First-principles data

1. HfSiO4 (space group I41/amd), Mg on Hf's site, with the pure elements as reservoirs: HSE06 (remark: a hybrid suits this metal reservoir poorly; not checked against measurements) energy of defect formation with the Fermi level at the gap centre 4.34 eV, lowest-formation-energy charge state at midgap -2 e, formation energy in the 0 charge state with the Fermi level at the valence band maximum 9.20 eV, formation energy in the -2 charge state with the Fermi level at the valence band maximum 11.55 eV
2. B20 ruthenium monosilicide, substitutional boron on the silicon site, Δμ$_{i}$ = 0 for all elements, relative to the elemental phases: rev-vdW-DF2 with HSE06 band edges (remark: an unsure finite-size correction; not checked against measurements) energy of defect formation with the Fermi level at the gap centre 1.61 eV, lowest-formation-energy charge state at midgap -1 e
3. α-GeTe (space group R3m), Re on Ge's site, with the pure elements as reservoirs: rev-vdW-DF2 with HSE06 band edges (remark: not checked against measurements) energy of defect formation with the Fermi level at the gap centre 3.02 eV, lowest-formation-energy charge state at midgap 0.00 e
4. anatase (titanium dioxide), interstitial magnesium, Δμ$_{i}$ = 0 for all elements, relative to the elemental phases: HSE06 (remark: a lower state may be missing; not checked against measurements) energy of defect formation with the Fermi level at the gap centre -4.94 eV, lowest-formation-energy charge state at midgap 2 e, formation energy in the +2 charge state with the Fermi level at the valence band maximum -8.62 eV